Computed values

crystal, symmetry, system, theory, remark, result
ScO, Fm-3m, (211) surface, r²SCAN, -, E_surf 1.21 J/m^2
Sr4BeAl7O3(BO3)8F, R3, -, r²SCAN, without LO-TO splitting, maximum zone-center phonon frequency (no LO-TO splitting) 1410 1/cm